DFT results

At the r²SCAN+rVV10 level, the etch step (*O)2Si(CH3)2 + HF(g) + H2O(g) → (*O)SiF(CH3)2 + *OH + H2O(g) (HF breaking the Si-O back bond, with H2O as the proton's relay) on a-SiO2 with Si-CH3 species at an areal density of 4.1 nm⁻² (at the Si that starts bonded to O at 1.64, O at 1.65, C at 1.84 and C at 1.85 Å, whose 1.65 Å bond breaks, 1.45 nm² cell) (remark: one patch of a glass that a learned potential made; one site of one small amorphous model) shows a lower limit of the transition-state imaginary vibrational frequency of 403 cm⁻¹.